- trigonal ScB2AlN4 in P3m1: DFT (r2SCAN) volume per atom 9 Å^3/atom